r²SCAN+rVV10 run on Ce2NiSiI2 (space group #156) finished: volume per atom = 29.1 Å^3/atom